Calculated properties

When a Mn interstitial defect in GaAs (net charge: +2, number of unpaired electrons: 5) is calculated with HSE06, the nearest-neighbor Mn–As distance (4 As atoms) is 2.53 Å, the spring constant along the Mn–As axis for each of the 4 nearest As atoms is 4.5 eV/Å², the nearest-neighbor Mn–Ga distance (6 Ga atoms) is 2.93 Å and the spring constant along the Mn–Ga axis for each of the 6 nearest Ga atoms is 1.6 eV/Å².